Simulation summary

When O vacancy with added F near the amorphous Al₂O₃/amorphous InGaZnO₄ interface (5.1 angstroms inside the Al₂O₃ (amorphous) from interface 2) is calculated with r²SCAN (remark: one site in one model; includes a wider rearrangement of the stack; a lower structure may be missing; not checked against measurements), the binding energy (positive if bound) relative to a free F atom (Fermi level at the VBM of amorphous InGaZnO4) is 2.87 eV, the binding energy (positive if bound) relative to a free F atom (Fermi level at mid-gap of amorphous InGaZnO4) is 3.62 eV and the binding energy (positive if bound) relative to a free F atom (Fermi level at the CBM of amorphous InGaZnO4) is 4.38 eV.

We ran HISS on a Ga dangling bond (backed by three N) with added F near the interface of Al2O3 on Al0.25Ga0.75N(0001) (0.8 Å into the Al₀.₂₅Ga₀.₇₅N from its (0001) gallium-face interface with Al₂O₃ (interface 1)) (remark: one site in one model; the site was built around H, so may be tight; a lower structure may be missing; the passivant also bonds to other atoms; not checked against measurements) and found that its binding energy (positive if bound) relative to a free F atom (charge 0 before and after) is 5.68 eV, its binding energy (positive if bound) relative to a free F atom (Fermi level at the VBM of Al0.25Ga0.75N) is 2.20 eV, its binding energy (positive if bound) relative to a free F atom (Fermi level at mid-gap of Al0.25Ga0.75N) is 4.49 eV and its binding energy (positive if bound) relative to a free F atom (Fermi level at the CBM of Al0.25Ga0.75N) is 5.07 eV.

We ran HSE06 on O vacancy with added F near the amorphous SiO₂/amorphous InGaZnO₄ interface (0.7 angstroms inside the InGaZnO₄ (amorphous) from interface 2) (remark: one site in one model; a lower structure may be missing; not checked against measurements) and found that its binding energy (positive if bound) relative to a free F atom (Fermi level at the VBM of amorphous InGaZnO4) is 2.40 eV, its binding energy (positive if bound) relative to a free F atom (Fermi level at mid-gap of amorphous InGaZnO4) is 3.71 eV and its binding energy (positive if bound) relative to a free F atom (Fermi level at the CBM of amorphous InGaZnO4) is 5.02 eV.

We ran HISS on a Ge dangling bond with two Ge back bonds and one O back bond near the Ge(001)/SiO₂ interface after F addition (distance from interface 1 into the Ge: 0.6 Å) (remark: one site in one model; the site was built around H, so may be tight; a lower structure may be missing; not checked against measurements) and found that its binding energy (positive if bound) relative to a free F atom (charge 0 before and after) is 5.02 eV, its binding energy (positive if bound) relative to a free F atom (Fermi level at the VBM of Ge) is 4.75 eV, its binding energy (positive if bound) relative to a free F atom (Fermi level at mid-gap of Ge) is 4.86 eV and its binding energy (positive if bound) relative to a free F atom (Fermi level at the CBM of Ge) is 4.40 eV.

When the oxygen vacancy after F addition in the near-interface region of Al₂O₃ (amorphous) on In₂O₃(001) (bixbyite) (0.1 angstroms inside the Al₂O₃ (amorphous) from interface 1) is calculated with HISS (remark: one site in one model; a nearby site is lower; a lower state of another sort isn't counted; a lower structure may be missing; not checked against measurements), the binding energy (positive if bound) relative to a free F atom (Fermi level at the VBM of bixbyite In2O3) is 2.47 eV and the binding energy (positive if bound) relative to a free F atom (Fermi level at mid-gap of bixbyite In2O3) is 4.24 eV.

When O vacancy with added F near the amorphous HfO₂/amorphous In₃GaZn₂O₈ interface (0.1 angstroms inside the HfO₂ (amorphous) from interface 1) is calculated with r²SCAN (remark: one site in one model; a lower structure may be missing; not checked against measurements), the binding energy (positive if bound) relative to a free F atom (Fermi level at the VBM of amorphous In3GaZn2O8) is 3.40 eV, the binding energy (positive if bound) relative to a free F atom (Fermi level at mid-gap of amorphous In3GaZn2O8) is 3.99 eV and the binding energy (positive if bound) relative to a free F atom (Fermi level at the CBM of amorphous In3GaZn2O8) is 4.58 eV.

We ran HSE06 on O vacancy with added F near the amorphous HfO₂/amorphous InGaZn₄O₇ interface (1.0 angstroms inside the HfO₂ (amorphous) from interface 1) (remark: one site in one model; not checked against measurements) and found that its binding energy (positive if bound) relative to a free F atom (charge +1 before and after) is 6.94 eV.

We ran HSE06 on V_O + F near the Al₂O₃/Si(001) interface (0.2 Å into the amorphous Al2O3 from interface 1, the upper (001) face of Si against Al2O3) (remark: one site in one model; not checked against measurements) and found that its binding energy (positive if bound) relative to a free F atom (charge 0 before and after) is 3.59 eV, its binding energy (positive if bound) relative to a free F atom (Fermi level at the VBM of Si) is 4.67 eV, its binding energy (positive if bound) relative to a free F atom (Fermi level at mid-gap of Si) is 4.11 eV and its binding energy (positive if bound) relative to a free F atom (Fermi level at the CBM of Si) is 4.33 eV.